DFT results

According to r2SCAN+SOC, a (101)-oriented surface of tetragonal La4YSn3 intermetallic (I4/mcm, No. 140) (d_slab = 11.1 Å) has a DOS near EF (about ±0.2 eV) of 1.005 states/eV per atom.
At the DFT (PBEsol) level, the (311) L12 Fe3Pt surface (d_slab = 6.6 Å) shows a DOS near EF (about ±0.2 eV) of 1.126 states/eV per atom, a spin polarization around the Fermi energy of -62.77 % and a maximum site-projected spin moment of 2.947 μ_B.
According to HSEsol, rhombohedral La2SbSe (R-3m, No. 166) has a DOS near EF (about ±0.2 eV) of 0.351 states/eV per atom and an average vF of 7.124 10⁵ m/s.
According to DFT (r2SCAN), rhombohedral In5NAs3Sb (R3m, No. 160) has a DOS near EF (about ±0.2 eV) of 0.087 states/eV per atom.
According to r2SCAN+SOC, a (110)-oriented surface of orthorhombic Mo2C (molybdenum carbide) (Pbcn, No. 60) (d_slab = 7.4 Å) has a DOS near EF (about ±0.2 eV) of 0.669 states/eV per atom.
At the DFT (PBEsol) level, Pd5AgZn4 (P4/mmm) shows a DOS near EF (about ±0.2 eV) of 0.235 states/eV per atom, a polycrystalline shear modulus in the Voigt-Reuss-Hill approximation of 56.82 GPa, an E_VRH of 152.8 GPa, a C11 of 240.1 GPa, a C12 of 105.9 GPa and a C13 of 149.7 GPa.
According to hybrid DFT (HSE06), a (11-20)-oriented surface of trigonal Pt2Pd7 intermetallic (P-31m, No. 162) (d_slab = 9.5 Å) has a DOS near EF (about ±0.2 eV) of 1.065 states/eV per atom.
At the GAM level, the (110) surface of MnCoPtAl (F-43m) (8.4 Å film) shows a DOS near EF (about ±0.2 eV) of 0.605 states/eV per atom and a maximum site-projected spin moment of 4.017 μ_B.
According to DFT (PBEsol), a (101)-oriented surface of tetragonal Y3Ag2In intermetallic (P4/mmm, No. 123) (d_slab = 10.3 Å) has a DOS near EF (about ±0.2 eV) of 1.122 states/eV per atom.
At the DFT (PBEsol) level, a (110) film of Mn2FeGe (about 8 Å thick) (remark: doubtful) shows a DOS near EF (about ±0.2 eV) of 1.026 states/eV per atom, a spin polarization around the Fermi energy of 8.40 % and a maximum site-projected spin moment of 2.737 μ_B.
At the r2SCAN+SOC level, a (10-10)-oriented surface of hexagonal La3PdGa3Ge2 (lanthanum palladium gallium germanide) (P-62m, No. 189) (d_slab = 18.8 Å) shows a DOS near EF (about ±0.2 eV) of 0.456 states/eV per atom.
According to DFT (PBEsol), a (10-11)-oriented surface of rhombohedral Ta12Cr intermetallic (R-3m, No. 166) (d_slab = 4.6 Å) has a DOS near EF (about ±0.2 eV) of 1.372 states/eV per atom.
At the hybrid DFT (HSE06) level, trigonal Hf3C2N (P-3m1, No. 164) shows a DOS near EF (about ±0.2 eV) of 0.128 states/eV per atom.
According to DFT (LDA), the (10-10) surface of Ti2GaC MAX phase (P63/mmc) (5.3 Å film) has a DOS near EF (about ±0.2 eV) of 0.951 states/eV per atom.
According to DFT (r2SCAN), a (101)-oriented surface of tetragonal CaY5Ru4 intermetallic (P4/mmm, No. 123) (d_slab = 10.0 Å) has a DOS near EF (about ±0.2 eV) of 0.870 states/eV per atom.
According to HSE12s, a (110) film of V2Mo (about 11 Å thick, with Nb for the outermost V) has a DOS near EF (about ±0.2 eV) of 0.660 states/eV per atom.
According to DFT (PBEsol), Pd6Ge2As (P-62m) has a DOS near EF (about ±0.2 eV) of 0.177 states/eV per atom.
According to DFT (r2SCAN), a (001)-oriented surface of monoclinic CoPdNi intermetallic (C2/m, No. 12) (d_slab = 10.1 Å) has a DOS near EF (about ±0.2 eV) of 0.747 states/eV per atom, a spin polarization around the Fermi energy of -65.56 % and a maximum site-projected spin moment of 2.159 μ_B.
According to hybrid DFT (HSE06), the (010) surface of Mg4La2PtPd (Amm2) (6.4 Å film) has a DOS near EF (about ±0.2 eV) of 0.552 states/eV per atom.
At the HISS level, a (001)-oriented surface of monoclinic AuSn2 intermetallic (C2/c, No. 15) (d_slab = 8.6 Å) shows a DOS near EF (about ±0.2 eV) of 0.446 states/eV per atom.
According to r2SCAN+SOC, a (10-11)-oriented surface of hexagonal Au3Cu intermetallic (P63/mmc, No. 194) (d_slab = 10.1 Å) has a DOS near EF (about ±0.2 eV) of 0.277 states/eV per atom.
At the hybrid DFT (HSE06) level, a (10-10)-oriented surface of hexagonal HfPdNiAl intermetallic (P63mc, No. 186) (d_slab = 10.8 Å) shows a DOS near EF (about ±0.2 eV) of 0.358 states/eV per atom.
According to BEEF-vdW, rhombohedral AgInSn intermetallic (R3m, No. 160) has a DOS near EF (about ±0.2 eV) of 0.449 states/eV per atom and an average vF of 9.606 10⁵ m/s.
According to r2SCAN+SOC, the (11-20) surface of BaSrF2 (R-3m) (11.0 Å film) has a DOS near EF (about ±0.2 eV) of 0.280 states/eV per atom.
At the hybrid DFT (HSE06) level, a (100)-oriented surface of monoclinic Ta3WMo intermetallic (C2/m, No. 12) (d_slab = 13.1 Å) shows a DOS near EF (about ±0.2 eV) of 0.746 states/eV per atom.
According to hybrid DFT (HSE06), a (101)-oriented surface of tetragonal Mn3B2 (manganese boride) (P4/mbm, No. 127) (d_slab = 5.1 Å) has a DOS near EF (about ±0.2 eV) of 0.223 states/eV per atom, a spin polarization around the Fermi energy of 18.49 % and a maximum site-projected spin moment of 3.661 μ_B.
At the HISS level, a (100)-oriented surface of tetragonal SrAgCu intermetallic (I-4m2, No. 119) (d_slab = 8.5 Å) shows a DOS near EF (about ±0.2 eV) of 0.461 states/eV per atom.
At the HISS level, the (100) monoclinic Pd8SbSe2 surface (C2/m, No. 12) (d_slab = 20.9 Å) shows a DOS near EF (about ±0.2 eV) of 0.290 states/eV per atom.
According to DFT (r2SCAN), a (110)-oriented surface of cubic VIrCuGa intermetallic (F-43m, No. 216) (d_slab = 10.5 Å) (remark: doubtful) has a DOS near EF (about ±0.2 eV) of 0.375 states/eV per atom, a spin polarization around the Fermi energy of -12.84 % and a maximum site-projected spin moment of 1.800 μ_B.
At the r2SCAN+SOC level, tetragonal YCu4Al2 intermetallic (I4/mmm, No. 139) shows a DOS near EF (about ±0.2 eV) of 0.365 states/eV per atom.
According to DFT (PBEsol), the (111) cubic La6CSb2 surface (Fm-3m, No. 225) (d_slab = 17.3 Å) has a DOS near EF (about ±0.2 eV) of 1.271 states/eV per atom.
According to r2SCAN+SOC, a (110)-oriented surface of tetragonal Ta5Ru intermetallic (P4/mmm, No. 123) (d_slab = 4.5 Å) has a DOS near EF (about ±0.2 eV) of 1.252 states/eV per atom.